DFT results

According to GGA-PBE, C4 Si3 Ta1 [P3m1] has a density of states within about 0.4 eV of the Fermi energy of 0.283 states/eV per atom.